DFT results

Q: What does r²SCAN+D3(BJ)-ATM give for an ultrathin sheet of YZnPS (R-3m) (1 monolayer)?
A: The formation energy is -1.38 eV per atom.